Calculated properties

- Mg4Ag4Bi3Sb [I4mm]: HSE (remark: doubtful: it includes the strain energy of another functional's geometry) energy of mixing ΔE_mix (reference states: MgAgBi and MgAgSb, both in space group P4/nmm) 4.440 meV atom⁻¹